compound & symmetry & method & remark & result \\
\hline
CaGa2S2Se2 & Cccm & SevenNet-l3i5 (machine-learned potential) & - & lowest optical-branch frequency at the BZ center (negative for an imaginary mode) 46.35 cm⁻¹ \\
tetragonal Rh$_2$PtIn & No. 139 & HSE06 & doubtful: it includes the strain energy of another functional's geometry & ΔE$_f$ -0.32 eV atom⁻¹ \\